{"formula": "monoclinic HfO2", "sg": "No. 14", "case": "Ag interstitial, charge 0, spin 1/2, about C1 symmetry", "xc": "DD-PBE0 on HSE06 geometries", "remark": "this charge is never the stable one", "spin population summed over all Ag atoms [electrons]": 0.22, "spin population summed over all Hf atoms [electrons]": 0.38, "spin population summed over all O atoms [electrons]": 0.40}